Simulation summary

Formula & Symmetry & Method & Result \\
\hline
Mn$_{3}$Si$_{2}$ & R$\bar{3}$m & GGA-PBEsol & DOS within ~0.2 eV of E$_{F}$ 0.935 states/eV per atom; DOS spin polarization near E$_{F}$ 60.94 %; largest local spin magnetic moment μ$_{spin}$ 1.000 Bohr magnetons; MAE (positive for easy axis) -0.045 meV atom⁻¹; magnetocrystalline anisotropy energy density (positive for an easy axis) -0.585 MJ/m³; m$_{L}$ (most magnetic element) 0.011 Bohr magnetons \\
Au$_{7}$Fe & Fm$\bar{3}$m & WC & DOS within ~0.2 eV of E$_{F}$ 0.976 states/eV per atom; DOS spin polarization near E$_{F}$ -66.67 %; largest local spin magnetic moment μ$_{spin}$ 3.082 Bohr magnetons \\